Fe6PtAu [P4/mmm]
functional: r²SCAN+rVV10
DOS within ~0.4 eV of E_F: 0.833 states/eV per atom
spin polarization near the Fermi level: -69.87 %
largest local spin magnetic moment μ_spin: 2.989 μB

Nb3V [Pmma], (100) surface, 6.4 Å film
functional: DFT-r2SCAN
remark: doubtful: it includes the strain energy of another functional's geometry
γ_surf: 2.53 J/m^2